Simulation summary

We ran r2SCAN on TiSi$_3$C$_4$ (Pmm2, No. 25) (+1% biaxial strain parallel to (001), zero out-of-plane strain) and found that its total (electronic + ionic) dielectric constant is 14. We ran r2SCAN on Li2AgBiBr6 (R3) and found that its total (electronic + ionic) dielectric constant is 15.